First-principles data

According to r2SCAN+rVV10, the band of the bend of NH bonded to two Si (2 modes per cell) at the reacting site after the step N-H* + SiH3(NiPr2) → N-SiH3* + HNiPr2 on (0001) surface of β-Si3N4 bearing 6.0 NH2 and 6.0 NH per square nanometer (1.5 nm² per periodic cell) (remark: such values missed their lab check in r2SCAN+rVV10; the product may have lower forms) has a harmonic wavenumber of the band's lowest mode of 1183 cm-1, a harmonic wavenumber of the band's highest mode of 1203 cm-1, a harmonic wavenumber (as seen by a field normal to the surface) of 1203 cm-1 and a harmonic wavenumber (as seen by a field parallel to the surface) of 1192 cm-1.